First-principles data

## Co3PtSi8 (Pm-3m)
HISS results
remark: doubtful
CoSi2–PtSi2 mixing energy (Fm-3m endmembers as reference): -9.190 meV/atom

## CoPtSi4 (P4/mmm)
GGA-PBEsol results
remark: doubtful: the cell and its end members may not have kept one structure
CoSi2–PtSi2 mixing energy (Fm-3m endmembers as reference): -11.83 meV/atom